DFT results

Formula, System, Functional, Remark, Emission width at 0 K (hole capture at charge -2) [eV]
baddeleyite-type HfO₂, "vacancy–yttrium defect pair (VO–YHf), O site with Hf coordination number 3 and average bond distance 2.08 Å, supercell moment 0 μB for charge -1, 1 μB for charge -2", r²SCAN, the pair isn't bound at some charges; one charge would lose its carrier to a band; the host also self-traps holes; such values missed their lab check, 0.47